Computed values

With PBEsol0, we obtain for RbCrS2 [R3m] (+2% biaxial strain in the (10-10) plane) (remark: without LO-TO splitting) a highest zone-center phonon frequency of 350 cm-1.

Calculations on Cd7MgSSe7 [P3m1, no. 156] with PET-MAD-S 1.6 (machine-learned potential) (remark: without LO-TO splitting) yield a highest zone-center phonon frequency of 309 cm-1.

Calculations on In2BPSb2 [I-4m2, no. 119] with PET-OMAD-S (machine-learned potential) (remark: without LO-TO splitting) yield a highest zone-center phonon frequency of 481 cm-1.

With HSE06, we obtain for RhZrHf2 [P4/mmm, no. 123] (-0.8% uniaxial strain along [110]) (remark: without LO-TO splitting) a highest zone-center phonon frequency of 184 cm-1.

With HSE06+D3(BJ), we obtain for Zn2SiGeSe6 [R3, no. 146] (+1.5% uniaxial strain along [0001]) (remark: without LO-TO splitting) a highest zone-center phonon frequency of 383 cm-1.

Calculations on RbH2SI [Pmma, no. 51] with r2SCAN (remark: without LO-TO splitting) yield a highest zone-center phonon frequency of 2535 cm-1.

Calculations on GaMn2Ti [Fm-3m, no. 225] (-2.4% biaxial strain in the (001) plane) with MACE-MPA-0 (machine-learned potential) (remark: without LO-TO splitting) yield a highest zone-center phonon frequency of 255 cm-1.

Calculations on Mn2Cd3SeTe4 [I-4m2, no. 119] (on the lattice of Cd3Zn2SeTe4) with PET-OMat-S+D3(BJ) (machine-learned potential) (remark: without LO-TO splitting) yield a highest zone-center phonon frequency of 222 cm-1.